DFT results

tetragonal La$_{2}$PdPt$_{3}$P$_{4}$ (P$\bar{4}$m2) by r2SCAN => unscreened intraband plasma energy 3.79 eV, smallest principal Drude plasma energy ħω_p 2.81 eV, lowest-energy plasmon 16.91 eV, solar-weighted absorptance of an optically thick sample 49 %, visible light transmittance of a 10 nm film 33 %, spectral width of the hyperbolic regime 0.00 eV
BaCuP2O7 (P-1) by r2SCAN+U => formation energy -2.54 eV per atom
CeYAl2O6 (Imm2) by HSE06 => maximum magnitude of the atomic-sphere moment μ(Ce) 0.94 μB
monoclinic YInTe$_{2}$ (C2/m) by r2SCAN+rVV10 => mean Bader charge on yttrium atoms 1.84 e, mean Bader charge on indium atoms 0.54 e, mean Bader charge on tellurium atoms -1.19 e
orthorhombic ScCo$_{2}$AlC (Cmcm) by r2SCAN => ε$_{1}$ at 633 nm 1.6, imaginary part of the dielectric function at 633 nm 17
orthorhombic Ti$_{2}$Co$_{3}$Ni$_{3}$ (Pmmm) by r2SCAN => CIELAB lightness 86, a* (CIELAB colour) -1, b* 4, C*$_{ab}$ 4
MnPO4 (C2/c) by HSE06 => calculated direct gap E$_{g}$^dir 3.31 eV
MgV4O10 (P-1) by r2SCAN+U => hole effective mass at 11 degrees from the crystallographic c direction 2.3 m_0, hole mass 11° off the (010) normal 3.6 m_0
tetragonal LaScMgSn$_{2}$ (I$\bar{4}$m2) by HSE06 => calculated energy band gap 0.00 eV
VCoAs (P-62m) by r2SCAN => Fermi-level DOS projected onto V 3d orbitals (per eV per V atom) 0.86, Fermi-level DOS projected onto Co 3d orbitals (per eV per Co atom) 0.64, Fermi-level DOS projected onto As 4s orbitals (per eV per As atom) 0.007, Fermi-level DOS projected onto As 4p orbitals (per eV per As atom) 0.092
orthorhombic NdSm$_{2}$Tb$_{5}$ (Pbam) by r2SCAN => Fermi-level DOS projected onto Nd 5d orbitals (per eV per Nd atom) 1.18, Fermi-level DOS projected onto Sm 5d orbitals (per eV per Sm atom) 1.15, Fermi-level DOS projected onto Tb 5d orbitals (per eV per Tb atom) 1.18
orthorhombic Fe$_{2}$Ni (Cmcm) by r2SCAN => atomic volume 11.6 Å³/atom
columbite-type manganese tantalate by HSE06 => calculated energy band gap 4.14 eV
orthorhombic FrAgCu$_{2}$Cl$_{4}$ (I222) by HSE06 => calculated energy band gap 3.56 eV
Dy3S2Cl5 (Pnma) by r2SCAN => m$_{h}$* along a 0.45 m_0, hole effective mass along the c axis 3.5 m_0
triclinic ordered Hf$_{0.5}$Ti$_{0.5}$Nb$_{2}$ (P$\bar{1}$) by r2SCAN => interband contribution to ε$_{2}$ at 0.5 eV 106, interband contribution to ε$_{2}$ at 0.75 eV 75, interband contribution to ε$_{2}$ at 1 eV 49, interband contribution to ε$_{2}$ at 1.25 eV 41, interband contribution to ε$_{2}$ at 1.5 eV 30, interband contribution to ε$_{2}$ at 2 eV 17
triclinic Na$_{2}$Mg(SO$_{4}$)$_{2}$·16H$_{2}$O (P$\bar{1}$) by r2SCAN+rVV10 shifted to the HSE06 gap => photon energy hν at the 1 per micron onset of direct absorption 7.67 eV, calculated absorption edge offset above E$_{g}$ 0.45 eV, photon energy hν at the 10 per micron onset of direct absorption 9.11 eV, 589 nm absorption coefficient due to k-conserving transitions 0.00 per μm, photovoltaic efficiency limit of a 0.5 μm film from direct optical transitions 0.0 %
monoclinic CaAg$_{2}$CuF$_{6}$ (P2$_{1}$/c) by r2SCAN => bulk modulus 72 GPa
Mo2TeSeS2 (P3m1, No. 156) by r2SCAN+rVV10 => shear modulus G 34.4 GPa, Young's modulus E 84.7 GPa, Poisson ratio 0.23, ρ$_{calc}$ 6.27 g/cc, bulk modulus 40.1 GPa, universal anisotropy 3.8
MnAu6Sn (P4/mmm) by r2SCAN => electronic DOS at the Fermi energy 0.36 per eV per atom
monoclinic RhTeCl (C2/m) by r2SCAN+rVV10 => mean Bader charge on rhodium atoms 0.18 e, mean Bader charge on tellurium atoms 0.35 e, mean Bader charge on chlorine atoms -0.53 e
orthorhombic Sc$_{2}$CoPtGa$_{4}$ (Amm2) by r2SCAN => Ga 4s orbital occupancy per atom 1.1, E$_{F}$-referenced center of mass of the occupied Ga 4s partial DOS -6.86 eV, Ga 4p orbital occupancy per atom 2.4, E$_{F}$-referenced center of mass of the occupied Ga 4p partial DOS -3.32 eV
rhombohedral Zr$_{2}$PSe$_{2}$ (R$\bar{3}$m) by r2SCAN+rVV10 => atomic volume 22.4 Å³/atom
monoclinic Zr$_{2}$PdGa$_{3}$ (Cm) by r2SCAN => C44 79.7 GPa, C55 62.3 GPa, C66 73.2 GPa, C15 11.5 GPa, C25 5.4 GPa, C35 0.7 GPa
orthorhombic CrPd$_{4}$Pt$_{3}$ (Immm) by r2SCAN => nearest-neighbour spacing d(Pt–Pt) 2.71 Å, closest Cr–Pt contact distance 2.72 Å, closest Cr–Pd contact distance 2.74 Å, nearest-neighbour spacing d(Pd–Pd) 2.76 Å
monoclinic Ca$_{3}$Ga (P2$_{1}$/m) by r2SCAN => atomic volume 34.9 Å³/atom
rhombohedral Sr$_{2}$MgIr (R3m) by r2SCAN+rVV10 => interband contribution to ε$_{2}$ at 0.5 eV 14, interband contribution to ε$_{2}$ at 0.75 eV 24, interband contribution to ε$_{2}$ at 1 eV 21, interband contribution to ε$_{2}$ at 1.25 eV 16, interband contribution to ε$_{2}$ at 1.5 eV 14, interband contribution to ε$_{2}$ at 2 eV 12
orthorhombic Na$_{2}$Sb(SO$_{4}$)F$_{3}$ (Cmce) by r2SCAN shifted to the HSE06 gap => refractive index extrapolated to infinite wavelength 1.61, high-frequency dielectric constant ε$_{∞}$ 2.60, index of refraction at 589 nm 1.63, birefringence Δn at long wavelengths 0.081, optical birefringence at 589 nm 0.089, Abbe number V$_{d}$ 46
triclinic MnGa$_{2}$Se$_{3}$S (P1) by r2SCAN => atomic volume 24.4 Å³/atom
TmPdAl (Pnma) by r2SCAN => atomic volume 19.1 Å³/atom
hexagonal Ba$_{5}$Ga$_{2}$Al$_{3}$Sn (P$\bar{6}$m2) by r2SCAN => unscreened intraband plasma energy 2.12 eV, smallest principal Drude plasma energy ħω_p 1.61 eV, lowest-energy plasmon 9.91 eV, solar-weighted absorptance of an optically thick sample 50 %, visible light transmittance of a 10 nm film 27 %, spectral width of the hyperbolic regime 0.00 eV
rhombohedral MgGeP (R$\bar{3}$m) by r2SCAN => ρλ along the worst axis 576 ×10⁻¹⁶ Ω m²